Calculations on N3VZr2(010) surface (space group Immm) (slab thickness = 8.9 Å) with GGA-PBEsol yield a surface energy γ of 1.42 J/m².
Calculations on the (110) surface of MoCr (space group Pm-3m) (8.4 Å film) with DFT-LDA (remark: doubtful: it includes the strain energy of another functional's geometry) yield a surface energy γ of 3.44 J/m².
Calculations on IrTaZn2(100) surface (space group I-4m2) (slab thickness = 4.2 Å) with vdW-DF-C09 (remark: doubtful: it includes the strain energy of another functional's geometry) yield a surface energy γ of 2.63 J/m².
Calculations on Al3Co(11-20) surface (space group P-3m1) (slab thickness = 8.4 Å) with r²SCAN yield a surface energy γ of 1.46 J/m².
Calculations on BiCa4ITe2(100) surface (space group I4/mmm) (slab thickness = 15.8 Å) with r²SCAN yield a surface energy γ of 0.34 J/m².
With PET-OMat-S (machine-learned potential), we obtain for Ge4Mo3Zr2(100) surface (space group P21/c) (slab thickness = 12.8 Å) a surface energy γ of 1.53 J/m².
With DFT-LDA, we obtain for the (010) surface of TaRh6Pt5 (space group Cmmm) (5.8 Å film) (remark: doubtful: it includes the strain energy of another functional's geometry) a surface energy γ of 2.73 J/m².
Calculations on HgTe5Zn4(11-20) surface (space group R3m) (slab thickness = 6.5 Å) with r²SCAN yield a surface energy γ of 0.28 J/m².
Calculations on CuGd2O4(100) surface (space group I4/mmm) (slab thickness = 3.9 Å) with r²SCAN (remark: doubtful: it includes the strain energy of another functional's geometry) yield a surface energy γ of 1.24 J/m².
With GGA-PBEsol, we obtain for CoHfSi2(001) surface (space group Cmcm) (slab thickness = 13.6 Å) a surface energy γ of 1.82 J/m².
With GGA-PBEsol, we obtain for the (11-20) surface of Ga2Al2P3As (space group P3m1) (7.8 Å film) a surface energy γ of 0.77 J/m².
Calculations on Ni3Sb2Sn2(010) surface (space group Cm) (slab thickness = 10.1 Å) with MACE-MPA-0 (machine-learned potential) yield a surface energy γ of 0.83 J/m².
Calculations on GeSi3VW(110) surface (space group P4mm) (slab thickness = 9.0 Å) with MACE-MPA-0 (machine-learned potential) yield a surface energy γ of 1.65 J/m².
With PET-MAD-S 1.6 (machine-learned potential), we obtain for the (11-20) surface of AlNbCN (space group P3m1) (8.1 Å film) a surface energy γ of 1.85 J/m².
With r2SCAN+SOC, we obtain for Au4Ca5Ge(110) surface (space group P4/mmm) (slab thickness = 7.5 Å) (remark: doubtful: it includes the strain energy of another functional's geometry) a surface energy γ of 0.71 J/m².
Calculations on the (10-11) surface of Y4SeS2 (space group R-3m) (16.6 Å film) with PET-OMat-S (machine-learned potential) yield a surface energy γ of 0.90 J/m².
With DFT-LDA, we obtain for BiN2U2(101) surface (space group I4/mmm) (slab thickness = 7.4 Å) (remark: doubtful: it includes the strain energy of another functional's geometry) a surface energy γ of 1.53 J/m².
With DFT-LDA, we obtain for Cl5Cs2MoO(100) surface (space group I4mm) (slab thickness = 10.7 Å) (remark: doubtful: it includes the strain energy of another functional's geometry) a surface energy γ of 0.17 J/m².
Calculations on the (11-20) surface of TaMo3C2N2 (space group P-6m2) (5.8 Å film) with r2SCAN+SOC yield a surface energy γ of 2.98 J/m².
Calculations on IrRh2(001) surface (space group I41/amd) (slab thickness = 22.8 Å) with r2SCAN+SOC (remark: doubtful: it includes the strain energy of another functional's geometry) yield a surface energy γ of 2.98 J/m².
Calculations on Mg2Pd3Sn3(11-20) surface (space group P63/mcm) (slab thickness = 7.9 Å) with BLYP (remark: doubtful: it includes the strain energy of another functional's geometry) yield a surface energy γ of 0.60 J/m².
With MACE-MPA-0 (machine-learned potential), we obtain for CoMn2Zn(110) surface (space group P4mm) (slab thickness = 6.0 Å) a surface energy γ of 1.78 J/m².
With HSEsol, we obtain for the (100) surface of GaAl3BAs5 (space group Imm2) (7.7 Å film) (remark: doubtful: it includes the strain energy of another functional's geometry) a surface energy γ of 0.82 J/m².
Calculations on the (100) surface of SrAg2Zn2 (space group P4/nmm) (4.5 Å film) with HSE (remark: doubtful: it includes the strain energy of another functional's geometry) yield a surface energy γ of 0.68 J/m².